Simulation summary

Q: What does rVV10 give for an As substitutional on Se (As$_{\mathrm{Se}}$) (site 4 of 4) in VMo$_2$NbSe$_8$ (space group P$\bar{6}$m2) (1 in 24) (remark: doubtful)?
A: The substitution energy is 1.52 eV.

Task: estimate the PBEsol result for a (100) slab of SrCuMnGe$_2$ (space group I$\bar{4}$m2) (8.4 Å film).
Answer: work function 3.78 eV

Task: estimate the LDA result for a (0001) slab of Fe$_4$CoAl$_2$ (space group R$\bar{3}$m) (11.5 Å film).
Answer: work function 4.60 eV

Task: estimate the HSE06 result for a (100) slab of Sr$_2$In$_3$Bi$_2$ (space group C2/m) (5.6 Å film) (remark: doubtful).
Answer: work function 3.35 eV